formula  case  theory  remark  result
interstitial C near the nitrided SiO2/4H-SiC(11-20) interface  2.3 Å into the 4H-SiC from interface 2, bonded to 1 C + 1 N + 1 Si at charge +2, bonded to 4 Si at charge -1  HISS  one site in one model; the defect moves or rebonds away from this site; its depth differs with its charge; the same calculation in HSE06 missed its lab check  effective correlation energy U (charge +1) 1.47 eV; effective correlation energy U (charge 0) 2.11 eV
N vacancy near the interface of SiO2 on Si3N4 (model 2)  2.2 Å deep in the a-Si3N4 layer measured from interface 2, bonded to 3 Si  DFT-HSE06  one site in one model; the defect moves or rebonds away from this site; this method missed its lab check  effective correlation energy U (charge -2) -0.52 eV
interstitial H near the Al2O3–InP(001) interface (In-terminated InP)  1.5 Å into the InP from interface 2, the lower cation-terminated (001) face of InP against Al2O3, bonded to 1 P at charge +1, bonded to 2 In at charge -1  HISS  one site in one model; the same calculation in HSE06 missed its lab check  effective correlation energy U (charge 0) -0.30 eV
vacant Ge site near the boundary between GeO2 and a Ge(001) substrate  2.1 Å into Ge from interface 1, 4-fold Ge-coordinated site  DFT-HSE06  one site in one model; the defect moves or rebonds away from this site; includes a wider rearrangement of the stack; its rebonding leaves an atom further out short of a bond; not converged with the cell's size; this method missed its lab check  effective correlation energy U (charge -3) -0.95 eV
substitutional Ga on the As site near the interface of Al2O3 on cation-terminated In0.5Ga0.5As(001)  in In0.5Ga0.5As, 7.9 Å from Al2O3/In0.5Ga0.5As interface 2, lower cation-terminated In0.5Ga0.5As(001) face, site coordinated by 2 Ga and 2 In  DFT-HSE06  one site in one model; this method missed its lab check  effective correlation energy U (charge 0) 0.48 eV; effective correlation energy U (charge -1) 0.34 eV
In vacancy near the heterointerface of In0.5Ga0.5As grown pseudomorphically on InP(001)  0.8 Å deep in InP from interface 1, site coordinated by 2 As and 2 P  HISS  one site in one model; the defect moves or rebonds away from this site; not converged with the cell's size; the same calculation in HSE06 missed its lab check  effective correlation energy U (charge +2) -0.56 eV; effective correlation energy U (charge +1) 1.13 eV
an N vacancy near the interface of Al2SiO5 on GaN(0001)  3.5 Å into the GaN from interface 2, the N face, (000-1), of GaN against Al2SiO5, at a site bonded to 4 Ga  DFT-HSE06  one site in one model; not converged with the cell's size; an unsure charge correction; this method missed its lab check  effective correlation energy U (charge +2) -0.29 eV; effective correlation energy U (charge +1) 2.28 eV
O interstitial near the amorphous Al2O3/amorphous InGaZnO4 interface  in a-Al2O3 2.3 Å from interface 1, nearest neighbours 1 Al + 1 In + 1 O when q = +1, 2 Al + 1 In when q = -2  DFT-HSE06  one site in one model; includes a wider rearrangement of the stack; the defect moves or rebonds away from this site; not converged with the cell's size; its depth differs with its charge; this method missed its lab check  effective correlation energy U (charge -1) -0.34 eV
Al replacing Hf near the interface of an amorphous HfO2 layer on amorphous InGaZn4O7  1.0 Å deep in the a-HfO2 layer measured from interface 1, bonded to 5 O  DFT-HSE06  one site in one model; involves a charge at which the stack's own anions bond to each other; not converged with the cell's size; this method missed its lab check  effective correlation energy U (charge 0) -0.74 eV
V_Si near the SiO2/Si0.75Ge0.25(110) interface (Si0.75Ge0.25 pseudomorphic to Si)  0.8 Å deep in Si0.75Ge0.25 from interface 1, site coordinated by 1 O and 3 Si  DFT-r2SCAN  one site in one model; includes a wider rearrangement of the stack; a charge may be bound only by the small cell; the same calculation in HSE06 missed its lab check  effective correlation energy U (charge 0) 0.42 eV; effective correlation energy U (charge -1) 0.69 eV
Pt on Si's site near the interface of pseudomorphic Si0.75Ge0.25 on Si(001)  2.1 Å into the Si0.75Ge0.25 from interface 1, at a site bonded to 4 Si  HISS  one site in one model  effective correlation energy U (charge +1) 0.26 eV; effective correlation energy U (charge 0) 0.72 eV; effective correlation energy U (charge -1) 0.40 eV
interstitial H defect near the a-SiO2/β-Ga2O3 interface with (-201) orientation  within amorphous SiO2, 5.9 Å off interface 2, attached to 1 O in charge state q = +1, to 1 Si in charge state q = -1  TASK  one site in one model; includes a wider rearrangement of the stack; not converged with the cell's size; its depth differs with its charge; the same calculation in HSE06 missed its lab check  effective correlation energy U (charge 0) -3.02 eV